Crystal & Symmetry & Theory & Result \\
\hline
PdSn₄ & #68 & DFT (PBEsol) & density of states within about 0.2 eV of the Fermi level 0.332 states/eV per atom \\
IrRhSi₂ & #11 & DFT (r2SCAN) & lattice constant a 5.559 Å; lattice constant b 3.157 Å; lattice constant c 6.341 Å; density 10.48 g/cm³; mean distance to the nearest neighbour 2.409 Å; β of the conventional cell 90.19 ° \\